compound	space group	case	functional	mean distance to the closest neighbouring atom [angstrom]	minimum first-shell coordination distance d_min of C [angstrom]	longest C–X distance (X = first-shell neighbor) [angstrom]
Pb2CGe	P-4m2	[001]–[100] shear strain: +0.75%	DFT (PBE)	2.486	2.403	2.408